Relaxed structures from a DFT study of SiBr2I adsorbed on Sc/Si-terminated ScSi(010) (axes c < a < b)

They can include metastable forms and reference structures, such as a clean host or a free molecule. Learned potentials proposed many of the starting structures, and made any amorphous part.

A slab (Br2ISc32Si33), relaxed in rev-vdW-DF2 with the first 32 atoms held:
68
Lattice="10.8048 0 0 -0.896 10.7675 0 0 0 25" pbc="T T F"
Sc 0.619 0.673 6
Sc 6.022 0.673 6
Sc 3.096 3.365 6
Sc 8.499 3.365 6
Sc 0.171 6.057 6
Sc 5.574 6.057 6
Sc 2.648 8.749 6
Sc 8.051 8.749 6
Si 3.321 0.673 6.562
Si 8.723 0.673 6.562
Si 0.395 3.365 6.562
Si 5.798 3.365 6.562
Si 2.873 6.057 6.562
Si 8.275 6.057 6.562
Si -0.053 8.749 6.562
Si 5.35 8.749 6.562
Si 4.559 2.019 8.182
Si 9.961 2.019 8.182
Si 1.634 4.711 8.182
Si 7.036 4.711 8.182
Si 4.111 7.403 8.182
Si 9.514 7.403 8.182
Si 1.186 10.095 8.182
Si 6.588 10.095 8.182
Sc 1.858 2.019 8.744
Sc 7.26 2.019 8.744
Sc 4.335 4.711 8.744
Sc 9.738 4.711 8.744
Sc 1.41 7.403 8.744
Sc 6.812 7.403 8.744
Sc 3.887 10.095 8.744
Sc 9.289 10.095 8.744
Sc 4.555 2.022 10.942
Sc 9.96 2.019 10.948
Sc 1.623 4.715 10.932
Sc 7.03 4.71 10.95
Sc 4.11 7.399 10.941
Sc 9.514 7.4 10.934
Sc 1.187 10.098 10.939
Sc 6.592 10.089 10.928
Si 1.856 2.018 11.498
Si 7.262 2.023 11.486
Si 4.333 4.715 11.502
Si 9.727 4.708 11.502
Si 1.413 7.411 11.493
Si 6.808 7.399 11.515
Si 3.884 10.085 11.487
Si 9.294 10.092 11.504
Si 6.035 0.642 13.046
Si 3.066 3.392 13.108
Si 8.062 8.743 13.142
Si 2.648 8.765 13.149
Si 0.638 0.676 13.162
Si 8.485 3.371 13.169
Si 5.567 6.046 13.166
Si 0.164 6.062 13.153
Sc 8.703 0.681 13.611
Sc 0.386 3.369 13.591
Sc 2.86 6.069 13.586
Sc 8.272 6.054 13.595
Sc -0.044 8.75 13.588
Sc 3.372 0.716 13.666
Sc 5.771 3.31 13.662
Sc 5.357 8.764 13.687
Si 7.22 0.608 15.898
I 4.736 1.937 16.181
Br 5.29 9.165 16.377
Br 8.004 1.087 18.021

A slab (Br2ISc32Si33), relaxed in rev-vdW-DF2 with the first 32 atoms held:
68
Lattice="10.8048 0 0 -0.896 10.7675 0 0 0 25" pbc="T T F"
Sc 0.619 0.673 6
Sc 6.022 0.673 6
Sc 3.096 3.365 6
Sc 8.499 3.365 6
Sc 0.171 6.057 6
Sc 5.574 6.057 6
Sc 2.648 8.749 6
Sc 8.051 8.749 6
Si 3.321 0.673 6.562
Si 8.723 0.673 6.562
Si 0.395 3.365 6.562
Si 5.798 3.365 6.562
Si 2.873 6.057 6.562
Si 8.275 6.057 6.562
Si -0.053 8.749 6.562
Si 5.35 8.749 6.562
Si 4.559 2.019 8.182
Si 9.961 2.019 8.182
Si 1.634 4.711 8.182
Si 7.036 4.711 8.182
Si 4.111 7.403 8.182
Si 9.514 7.403 8.182
Si 1.186 10.095 8.182
Si 6.588 10.095 8.182
Sc 1.858 2.019 8.744
Sc 7.26 2.019 8.744
Sc 4.335 4.711 8.744
Sc 9.738 4.711 8.744
Sc 1.41 7.403 8.744
Sc 6.812 7.403 8.744
Sc 3.887 10.095 8.744
Sc 9.289 10.095 8.744
Sc 4.555 2.02 10.943
Sc 1.624 4.715 10.932
Sc 4.11 7.397 10.94
Sc 9.513 7.4 10.933
Sc 1.189 10.098 10.939
Sc 6.594 10.09 10.928
Sc 9.96 2.02 10.951
Sc 7.031 4.711 10.95
Si 1.856 2.018 11.5
Si 7.263 2.027 11.485
Si 4.335 4.714 11.504
Si 9.727 4.709 11.503
Si 1.412 7.411 11.493
Si 6.808 7.399 11.518
Si 3.882 10.079 11.481
Si 9.297 10.091 11.505
Si 6.037 0.633 13.028
Si 3.06 3.396 13.103
Si 8.062 8.742 13.14
Si 2.646 8.768 13.145
Si 0.643 0.675 13.165
Si 8.485 3.377 13.172
Si 5.567 6.041 13.167
Si 0.164 6.063 13.152
Sc 8.699 0.686 13.613
Sc 0.383 3.37 13.594
Sc 2.86 6.074 13.591
Sc 8.272 6.054 13.601
Sc -0.042 8.749 13.588
Sc 3.387 0.725 13.677
Sc 5.763 3.296 13.672
Sc 5.353 8.763 13.697
Si 7.148 0.922 15.791
Br 4.742 1.968 15.941
I 5.227 9.21 16.575
Br 7.753 1.819 17.838

A slab (Br2ISc32Si33), relaxed in rev-vdW-DF2 with the first 32 atoms held:
68
Lattice="10.8048 0 0 -0.896 10.7675 0 0 0 25" pbc="T T F"
Sc 0.619 0.673 6
Sc 6.022 0.673 6
Sc 3.096 3.365 6
Sc 8.499 3.365 6
Sc 0.171 6.057 6
Sc 5.574 6.057 6
Sc 2.648 8.749 6
Sc 8.051 8.749 6
Si 3.321 0.673 6.562
Si 8.723 0.673 6.562
Si 0.395 3.365 6.562
Si 5.798 3.365 6.562
Si 2.873 6.057 6.562
Si 8.275 6.057 6.562
Si -0.053 8.749 6.562
Si 5.35 8.749 6.562
Si 4.559 2.019 8.182
Si 9.961 2.019 8.182
Si 1.634 4.711 8.182
Si 7.036 4.711 8.182
Si 4.111 7.403 8.182
Si 9.514 7.403 8.182
Si 1.186 10.095 8.182
Si 6.588 10.095 8.182
Sc 1.858 2.019 8.744
Sc 7.26 2.019 8.744
Sc 4.335 4.711 8.744
Sc 9.738 4.711 8.744
Sc 1.41 7.403 8.744
Sc 6.812 7.403 8.744
Sc 3.887 10.095 8.744
Sc 9.289 10.095 8.744
Sc 4.553 2.022 10.927
Sc 1.632 4.71 10.934
Sc 4.114 7.403 10.938
Sc 9.518 7.394 10.932
Sc 1.179 10.094 10.941
Sc 6.591 10.091 10.94
Sc 9.964 2.013 10.952
Sc 7.036 4.711 10.95
Si 1.856 2.014 11.52
Si 7.27 2.025 11.481
Si 4.331 4.715 11.507
Si 9.736 4.7 11.504
Si 1.418 7.406 11.492
Si 6.811 7.402 11.5
Si 3.871 10.086 11.478
Si 9.293 10.095 11.506
Si 5.985 0.682 13.016
Si 3.09 3.374 13.145
Si 2.667 8.748 13.145
Si 8.083 8.717 13.104
Si 0.608 0.665 13.174
Si 8.512 3.351 13.17
Si 0.177 6.05 13.152
Si 5.574 6.083 13.165
Sc 5.812 3.345 13.605
Sc 0.393 3.362 13.601
Sc 8.281 6.046 13.594
Sc 2.872 6.067 13.589
Sc -0.037 8.735 13.59
Sc 8.652 0.633 13.678
Sc 3.348 0.679 13.705
Sc 5.394 8.819 13.673
Si 6.008 1.745 15.735
Br 6.473 10.259 15.944
Br 3.897 0.533 16.364
I 6.75 2.579 18.044

A slab (Br2ISc32Si33), relaxed in rev-vdW-DF2 with the first 32 atoms held:
68
Lattice="10.8048 0 0 -0.896 10.7675 0 0 0 25" pbc="T T F"
Sc 0.619 0.673 6
Sc 6.022 0.673 6
Sc 3.096 3.365 6
Sc 8.499 3.365 6
Sc 0.171 6.057 6
Sc 5.574 6.057 6
Sc 2.648 8.749 6
Sc 8.051 8.749 6
Si 3.321 0.673 6.562
Si 8.723 0.673 6.562
Si 0.395 3.365 6.562
Si 5.798 3.365 6.562
Si 2.873 6.057 6.562
Si 8.275 6.057 6.562
Si -0.053 8.749 6.562
Si 5.35 8.749 6.562
Si 4.559 2.019 8.182
Si 9.961 2.019 8.182
Si 1.634 4.711 8.182
Si 7.036 4.711 8.182
Si 4.111 7.403 8.182
Si 9.514 7.403 8.182
Si 1.186 10.095 8.182
Si 6.588 10.095 8.182
Sc 1.858 2.019 8.744
Sc 7.26 2.019 8.744
Sc 4.335 4.711 8.744
Sc 9.738 4.711 8.744
Sc 1.41 7.403 8.744
Sc 6.812 7.403 8.744
Sc 3.887 10.095 8.744
Sc 9.289 10.095 8.744
Sc 9.972 2.015 10.931
Sc 7.041 4.71 10.943
Sc 4.106 7.408 10.928
Sc 9.511 7.4 10.939
Sc 1.186 10.098 10.933
Sc 6.59 10.101 10.94
Sc 4.565 2.019 10.95
Sc 1.636 4.71 10.95
Si 1.869 2.021 11.503
Si 7.261 2.016 11.503
Si 4.333 4.703 11.486
Si 9.74 4.713 11.499
Si 1.403 7.406 11.505
Si 6.817 7.418 11.482
Si 3.891 10.099 11.518
Si 9.287 10.086 11.493
Si 5.559 6.098 13.031
Si 8.536 3.334 13.1
Si 8.053 8.729 13.146
Si 2.637 8.755 13.14
Si 0.627 0.668 13.152
Si 6.029 0.689 13.168
Si 3.111 3.353 13.171
Si 0.147 6.055 13.165
Sc 3.324 0.675 13.601
Sc 8.736 0.657 13.591
Sc 0.409 3.36 13.594
Sc 2.895 6.043 13.612
Sc -0.063 8.748 13.588
Sc 5.835 3.435 13.675
Sc 8.209 6.004 13.68
Sc 5.346 8.736 13.695
Si 4.435 5.805 15.795
Br 6.871 4.758 15.937
I 5.458 8.269 16.575
Br 3.85 4.895 17.84

A slab (Br2ISc32Si33), relaxed in rev-vdW-DF2 with the first 32 atoms held:
68
Lattice="10.8048 0 0 -0.896 10.7675 0 0 0 25" pbc="T T F"
Sc 0.619 0.673 6
Sc 6.022 0.673 6
Sc 3.096 3.365 6
Sc 8.499 3.365 6
Sc 0.171 6.057 6
Sc 5.574 6.057 6
Sc 2.648 8.749 6
Sc 8.051 8.749 6
Si 3.321 0.673 6.562
Si 8.723 0.673 6.562
Si 0.395 3.365 6.562
Si 5.798 3.365 6.562
Si 2.873 6.057 6.562
Si 8.275 6.057 6.562
Si -0.053 8.749 6.562
Si 5.35 8.749 6.562
Si 4.559 2.019 8.182
Si 9.961 2.019 8.182
Si 1.634 4.711 8.182
Si 7.036 4.711 8.182
Si 4.111 7.403 8.182
Si 9.514 7.403 8.182
Si 1.186 10.095 8.182
Si 6.588 10.095 8.182
Sc 1.858 2.019 8.744
Sc 7.26 2.019 8.744
Sc 4.335 4.711 8.744
Sc 9.738 4.711 8.744
Sc 1.41 7.403 8.744
Sc 6.812 7.403 8.744
Sc 3.887 10.095 8.744
Sc 9.289 10.095 8.744
Sc 4.559 2.018 10.948
Sc 9.959 2.019 10.934
Sc 1.637 4.713 10.939
Sc 7.041 4.701 10.931
Sc 4.114 7.399 10.941
Sc 9.51 7.402 10.94
Sc 1.181 10.098 10.928
Sc 6.588 10.089 10.95
Si 1.854 2.024 11.505
Si 7.259 2.009 11.503
Si 4.335 4.71 11.498
Si 9.745 4.715 11.494
Si 1.4 7.399 11.486
Si 6.816 7.402 11.502
Si 3.891 10.097 11.487
Si 9.287 10.091 11.515
Si 2.617 8.759 13.045
Si 0.613 0.684 13.143
Si 5.603 6.029 13.108
Si 0.188 6.058 13.149
Si 6.029 0.661 13.168
Si 3.098 3.384 13.162
Si 8.505 3.359 13.153
Si 8.041 8.742 13.166
Sc 3.33 0.654 13.612
Sc 8.72 0.67 13.595
Sc 0.396 3.374 13.588
Sc 5.802 3.357 13.591
Sc 8.288 6.046 13.586
Sc 2.911 6.112 13.667
Sc 5.297 8.718 13.662
Sc -0.038 8.757 13.688
Si 2.494 9.931 15.894
I 4.015 7.576 16.181
Br 0.375 8.721 16.378
Br 2.908 10.755 18.015

A slab (Br2ISc32Si33), relaxed in rev-vdW-DF2 with the first 32 atoms held:
68
Lattice="10.8048 0 0 -0.896 10.7675 0 0 0 25" pbc="T T F"
Sc 0.619 0.673 6
Sc 6.022 0.673 6
Sc 3.096 3.365 6
Sc 8.499 3.365 6
Sc 0.171 6.057 6
Sc 5.574 6.057 6
Sc 2.648 8.749 6
Sc 8.051 8.749 6
Si 3.321 0.673 6.562
Si 8.723 0.673 6.562
Si 0.395 3.365 6.562
Si 5.798 3.365 6.562
Si 2.873 6.057 6.562
Si 8.275 6.057 6.562
Si -0.053 8.749 6.562
Si 5.35 8.749 6.562
Si 4.559 2.019 8.182
Si 9.961 2.019 8.182
Si 1.634 4.711 8.182
Si 7.036 4.711 8.182
Si 4.111 7.403 8.182
Si 9.514 7.403 8.182
Si 1.186 10.095 8.182
Si 6.588 10.095 8.182
Sc 1.858 2.019 8.744
Sc 7.26 2.019 8.744
Sc 4.335 4.711 8.744
Sc 9.738 4.711 8.744
Sc 1.41 7.403 8.744
Sc 6.812 7.403 8.744
Sc 3.887 10.095 8.744
Sc 9.289 10.095 8.744
Sc 4.579 2.044 10.937
Sc 9.983 2.013 10.93
Sc 1.633 4.683 10.945
Sc 4.093 7.4 10.926
Sc 9.471 7.394 10.943
Sc 1.181 10.097 10.936
Sc 6.617 10.095 10.936
Sc 7.029 4.718 10.951
Si 1.887 2.009 11.514
Si 7.271 2.019 11.493
Si 4.324 4.714 11.513
Si 9.735 4.709 11.485
Si 1.357 7.357 11.468
Si 6.792 7.41 11.529
Si 3.926 10.134 11.477
Si 9.299 10.078 11.523
Si 2.633 8.736 12.902
Si 0.616 0.701 13.109
Si 3.161 3.314 13.114
Si 8.555 3.336 13.07
Si 0.087 6.078 13.1
Si 5.49 6.097 13.098
Si 6.04 0.718 13.166
Si 8.063 8.729 13.196
Sc 8.745 0.677 13.602
Sc 3.321 0.571 13.732
Sc 0.456 3.406 13.732
Sc 0.03 8.779 13.733
Sc 5.308 8.788 13.662
Sc 5.888 3.451 13.754
Sc 2.743 6.01 13.818
Sc 8.166 5.974 13.76
Si 3.05 8.39 15.149
Br 7.023 4.703 15.921
Br 1.191 10.103 15.968
I 1.482 4.509 16.189
